DFT results

* BiSbSeTe2 in R3m: PBE+D3 compression modulus 43 GPa
* Sc3In4GaBAl3N12 in P3: PET-OMat-S (machine-learned potential) compression modulus 150 GPa
* Hf2SiGe3N8 in Cm: SevenNet-l3i5 (machine-learned potential) compression modulus 202 GPa
* Hf2TiC3 in I4/mmm: SevenNet-0 (machine-learned potential) compression modulus 262 GPa
* Fe2Cu4PtNi in Amm2: EAM (force field) compression modulus 139 GPa
* Bi4ZnCdS8 in I-4: PET-OMAD-S (machine-learned potential) compression modulus 51 GPa
* CoNi4Al5 in P4/mmm: PBEsol compression modulus 177 GPa
* TiCoNiSi6 in P3m1: MACE-MPA-0 (machine-learned potential) compression modulus 135 GPa